First-principles data

r2SCAN+rVV10 predicts that BiAgTe2 (space group P2_12_12_1, orthorhombic) has an incompressibility of 40 GPa.
r2SCAN predicts that Ir2MgLiAs (space group Cc, monoclinic) has an incompressibility of 101 GPa.